{"formula": "OsFeNi2B4 (osmium iron nickel boride)", "sg": "Pm", "xc": "DFT (PBE)", "remark": "doubtful: the cell and its end members may not have kept one structure", "energy of mixing from OsFe3B4 and OsNi3B4 in the Pm structure [meV/atom]": -0.286}